First-principles data

Within DFT (LDA), monoclinic Ti2CoCu (No. 11) (remark: without LO-TO splitting) is found to have a highest optical phonon frequency at Γ of 319 cm-1. Within DFT (r2SCAN), a neutral Mg vacancy (site 1 of 2) in MgZnO2 (Cm) (36-atom cell) is found to have a total spin magnetic moment of the cell of 2 μ_B and a largest atomic spin magnetic moment of 0.346 μ_B. Within SevenNet-l3i5 (machine-learned potential), a neutral Hf-on-Nb antisite in HfNbO4 (P-4m2) (24-atom cell, from the pure elements) is found to have a defect formation energy of -3.58 eV. Si substituting for P in Y2PCl3 (P4/mmm) (1 in 4) was studied in DFT-PBEsol, where its substitution energy E_sub equals 1.90 eV. BaSrSi12 (Amm2) was studied in DFT-PBE, where its density of states within about 0.4 eV of the Fermi energy equals 0.281 states/eV per atom. Within DFT-PBE, the (001) facet of CrB-type YGe (11.9 Å slab) is found to have a density of states within about 0.2 eV of the Fermi energy of 0.518 states/eV per atom. When Zr (α (hcp), P63/mmc) is measured, the mean surface energy is 1.9 J/m². The (0001) surface of α-Zr (P63/mmc) (10.2 Å film) was studied in DFT-PBEsol, where its E_surf equals 1.78 J m⁻². Within r²SCAN+rVV10, the (11-20) facet of ilmenite NaBiO3 (No. 148) (5.6 Å slab) is found to have a theoretical direct gap Eg,dir of 1.454 eV. Within PET-MAD-S 1.6+D3(BJ) (machine-learned potential), the (001) facet of monoclinic BiAlO3 (No. 12) (13.5 Å slab) is found to have an E_surf of 0.64 J m⁻². The (001) facet of FeSi-type CoGe (9.3 Å slab) was studied in PET-OMat-S (machine-learned potential), where its E_surf equals 1.26 J m⁻². tetragonal Ba2SrPbO (No. 123) was studied in MACE-MPA-0 (machine-learned potential), where its bulk modulus equals 38 GPa. Nb2CN (Pmm2) was studied in DFT-PBEsol, where its density of states within about 0.4 eV of the Fermi energy equals 0.508 states/eV per atom. Within LAK, Bi substituting for Re in BaReO3 (Pm-3m) (25% Bi) (remark: doubtful) is found to have a density of states within about 0.4 eV of the Fermi energy of 0.472 states/eV per atom. Cd substituting for Hg (next to 3 Sb) in K2Hg2BiSb (P-6m2) (1 in 8) was studied in DFT-PBEsol, where its substitution energy E_sub equals 0.04 eV. Within DFT-PBE, alpha-CdSO4 is found to have a theoretical direct gap Eg,dir of 3.235 eV. Within PET-MAD-S 1.6 (machine-learned potential), half-Heusler HfPtGe (F-43m) is found to have a ΔHf of -1.06 eV per atom. Within DFT-PBE, rhombohedral CaHfAs2 (No. 166) ((0001) biaxial strain ε = -0.5% (a {111} plane of the underlying cubic structure)) is found to have a density of states within about 0.4 eV of the Fermi energy of 0.166 states/eV per atom. A neutral Sb antisite on the Fe site (SbFe) in tetragonal FeNi6Sb (No. 123) (supercell size: 32 atoms) was studied in MS2, where its density of states within about 0.4 eV of the Fermi energy equals 0.734 states/eV per atom, its spin polarization around the Fermi energy equals -45.63 %, its total spin magnetic moment of the cell equals 19.96 μ_B and its largest atomic spin magnetic moment equals 3.141 μ_B. The (11-20) facet of trigonal MnCdPI (No. 156) (7.8 Å slab) was studied in DFT-PBE (remark: doubtful: the cells may differ in a second way, such as a distortion that only some of them made, so their differences needn't come from the stated change), where its E_surf equals -0.10 J m⁻². monoclinic ZrTi2PdSi4 (No. 6) was studied in DFT (r2SCAN), where its density of states within about 0.4 eV of the Fermi energy equals 0.566 states/eV per atom. trigonal EuZn2PAs (No. 156) was studied in SevenNet-l3i5 (machine-learned potential), where its atomic volume equals 21.1 Å³/atom. A neutral Pt vacancy (VPt) in cubic MnPtSb (No. 216) (24 atoms per supercell, pure elements as reference) was studied in DFT-PBE, where its defect formation energy equals 1.88 eV. cubic Cd4Te3S (No. 215) was studied in Stillinger-Weber (force field), where its largest normal-mode wavenumber at the simulation cell's Brillouin-zone center equals 330.5 cm-1 and its enthalpy of mixing ΔH_mix from the F-43m end members CdS and CdTe equals 23.63 meV per atom. The (111) facet of NaTl-type LiZn (No. 227) (14.2 Å slab) was studied in DFT (r2SCAN), where its density of states within about 0.2 eV of the Fermi energy equals 0.318 states/eV per atom.